DFT results

When CaLa2S4 (Th3P4 type, I-43d) is measured, the band gap is 2.7 eV (powder). With r2SCAN meta-GGA, we obtain for tetragonal calcium lanthanum sulfide (CaLa2S4) (I-42d) a calculated band gap of 2.54 eV.

Calculations on LiCd2GaTe4 (I-4) with r2SCAN+rVV10 yield a calculated band gap of 1.51 eV.

Calculations on stannite-type copper magnesium tin selenide with HSE06 hybrid DFT yield a calculated band gap of 0.98 eV.

With HSE06 hybrid DFT, we obtain for orthorhombic Ti7Pb8GeO32 (Fmm2) a calculated band gap of 2.57 eV.

As measured, TaSeS (phase not stated) has a band gap of 0 eV (a metal, no gap). Calculations on trigonal TaSeS (P3m1) with r2SCAN+rVV10 yield a calculated band gap of 0.00 eV.

Calculations on Na2AuSb (Cmcm) with HSE06 hybrid DFT yield a calculated band gap of 0.67 eV.

With r2SCAN meta-GGA, we obtain for orthorhombic AlTiGe (Cmcm) a calculated band gap of 0.00 eV.

In the lab, SnO2 (phase not stated) shows a band gap of 3.5 eV (before swift heavy ion irradiation). With HSEsol, we obtain for trigonal tin dioxide (SnO2) (P3221) a calculated band gap of 3.63 eV.